Simulation summary

Task: estimate the r²SCAN result for BaGa2B2O7 [Cmcm].
Answer: hydrogenic donor binding energy 133.0 meV, effective donor Bohr radius a_D 7.1 Å and static dielectric constant for point-charge screening 8.1

Q: What does r²SCAN give for orthorhombic Ca2Ge?
A: The hydrogenic donor binding energy is 8.9 meV, the effective donor Bohr radius a_D is 31.9 Å and the static dielectric constant for point-charge screening is 24.5.

Q: What does r2SCAN+rVV10 give for pyrite-type CdSe2?
A: The hydrogenic donor binding energy is 29.5 meV, the effective donor Bohr radius a_D is 15.8 Å and the static dielectric constant for point-charge screening is 15.5.

Task: estimate the r²SCAN result for CdGeP2 chalcopyrite.
Answer: hydrogenic donor binding energy 8.3 meV, effective donor Bohr radius a_D 65.5 Å and static dielectric constant for point-charge screening 13.2

Task: estimate the r²SCAN result for wurtz-kesterite Cu2ZnGeS4.
Answer: hydrogenic donor binding energy 28.0 meV, effective donor Bohr radius a_D 26.0 Å and static dielectric constant for point-charge screening 9.9

Task: estimate the r²SCAN result for Ag4CdGe2S7 [Cc].
Answer: hydrogenic donor binding energy 25.6 meV, effective donor Bohr radius a_D 28.1 Å and static dielectric constant for point-charge screening 10.0

Q: What does r²SCAN give for nordenskiöldine (CaSn(BO3)2)?
A: The hydrogenic donor binding energy is 210.2 meV, the effective donor Bohr radius a_D is 4.3 Å and the static dielectric constant for point-charge screening is 8.5.

Q: What does r2SCAN+rVV10 give for chalcopyrite CuGaTe2?
A: The hydrogenic donor binding energy is 6.1 meV, the effective donor Bohr radius a_D is 88.7 Å and the static dielectric constant for point-charge screening is 13.3.

Q: What does r²SCAN give for CdAl2GeN4 [Pmn2_1]?
A: The hydrogenic donor binding energy is 44.1 meV, the effective donor Bohr radius a_D is 17.4 Å and the static dielectric constant for point-charge screening is 9.4.

Task: estimate the r²SCAN result for LiMgAlSe3 [P2_1].
Answer: hydrogenic donor binding energy 83.1 meV, effective donor Bohr radius a_D 12.7 Å and static dielectric constant for point-charge screening 6.9

Q: What does r2SCAN+rVV10 give for Al2SnI8 [C2/m]?
A: The hydrogenic donor binding energy is 246.88 meV, the effective donor Bohr radius a_D is 4.5 Å and the static dielectric constant for point-charge screening is 7.0.

Task: estimate the r²SCAN result for CdSiAsP [I2_12_12_1].
Answer: hydrogenic donor binding energy 25.5 meV, effective donor Bohr radius a_D 21.7 Å and static dielectric constant for point-charge screening 12.9

Task: estimate the r2SCAN+rVV10 result for MgCd3Se4 [P-43m].
Answer: hydrogenic donor binding energy 25.4 meV, effective donor Bohr radius a_D 32.0 Å and static dielectric constant for point-charge screening 8.8

Task: estimate the r2SCAN+rVV10 result for Zn5TeS4 [I-4m2].
Answer: hydrogenic donor binding energy 32.7 meV, effective donor Bohr radius a_D 24.2 Å and static dielectric constant for point-charge screening 9.0

Q: What does r2SCAN+rVV10 give for AgMgInSe3 [Cm]?
A: The hydrogenic donor binding energy is 23.2 meV, the effective donor Bohr radius a_D is 34.3 Å and the static dielectric constant for point-charge screening is 9.0.

Task: estimate the LDA result for Ba5Ta4O15 [P-3m1].
Answer: hydrogenic donor binding energy 37.1 meV, effective donor Bohr radius a_D 5.89 Å and static dielectric constant for point-charge screening 32.8